formula; symmetry; system; functional; remark; mean transverse strain [%]
Li2MnTa3O8; R3m; +1% uniaxial strain along [0001]; PBEsol; -; -0.238
CrN; I4/mmm, #139; uniaxial strain ε = -0.8% along [110]; PBE; -; 0.128
BaAuInAs2; P3m1; +3% uniaxial strain along [0001]; PBEsol; -; -0.471
NbNO; I4_1md, #109; uniaxial strain ε = +2% along [110]; PBE; -; -0.836
Cd3HgS4; P3m1, #156; uniaxial strain ε = +1% along [11-20]; r2SCAN; -; -0.375
Hf2NbN3; P-3m1; +3% uniaxial strain along [0001]; PBEsol; -; -0.927
Al2PAs; P3m1, #156; uniaxial strain ε = -0.8% along [0001]; PBEsol; -; 0.170
RuCoNiSi6; P3m1, #156; uniaxial strain ε = +2% along [11-20]; PBE; -; -0.641
PbFe2ZrO6; R3, #146; uniaxial strain ε = -1% along [0001]; PBE; -; 0.207
Na3GdBr6; R3, #146; uniaxial strain ε = +1.5% along [0001]; PBE; -; -0.467
Li2TaNbO6; R-3, #148; uniaxial strain ε = -0.5% along [11-20]; PBEsol; -; 0.107
InAlSb2; R3m, #160; uniaxial strain ε = -1% along [0001]; PBE; -; 0.220
NbW3S8; P-6m2, #187; uniaxial strain ε = +1% along [0001]; PBE+D3(BJ); -; -0.031
Sn2GeSi; P3m1, #156; uniaxial strain ε = +1% along [0001]; PBE; -; -0.283
GaAlBi2; P3m1, #156; uniaxial strain ε = -4.5% along [0001]; PBEsol; -; 1.034
HfZr3CN3; R3m, #160; uniaxial strain ε = +1% along [1-100]; r2SCAN; -; -0.245
BN; P-6m2, #187; uniaxial strain ε = -1.5% along [11-20]; rev-vdW-DF2; -; 0.156
4H-GaSe; -; uniaxial strain ε = -0.5% along [11-20]; r2SCAN+D3(BJ); -; 0.118
In2AlGaSSe3; P3m1, #156; uniaxial strain ε = +0.8% along [1-100]; PBE+D3(BJ); -; -0.189
Ga3V3N8; P-6, #174; uniaxial strain ε = -1.5% along [0001]; PBEsol; -; 0.464
InGa6Sb7; R3m; -1% uniaxial strain along [11-20]; PBE; -; 0.251
YSc2In2N5; R-3m, #166; uniaxial strain ε = -1% along [1-100]; PBEsol; -; 0.249
chalcopyrite CuInSe2; -; uniaxial strain ε = -2% along [001]; PBE; doubtful; 0.849
Au2CuSn3; P-3m1, #164; uniaxial strain ε = +2% along [1-100]; PBEsol; -; -0.750
β1-NiZn; -; uniaxial strain ε = -1% along [110]; PBE; -; 0.400
YNi2B2C; I4/mmm, #139; uniaxial strain ε = -2% along [001]; PBE; -; 0.697
Sn2PbSi; R3m; +2% uniaxial strain along [0001]; r2SCAN; -; -0.367
InGaAlP3; P3m1, #156; uniaxial strain ε = -1.5% along [1-100]; PBE; -; 0.373
Sr3ZrTi2O9; P-3m1; +3% uniaxial strain along [0001]; LDA; -; -0.814
BaPbSn2O6; P4/mmm; +1% uniaxial strain along [001]; r2SCAN; -; -0.240
Ir11Ni; P-6m2; +1.2% uniaxial strain along [1-100]; PBE; -; -0.305
CdInTeSe; P4/mmm, #123; uniaxial strain ε = +3% along [110]; PBEsol; -; -0.604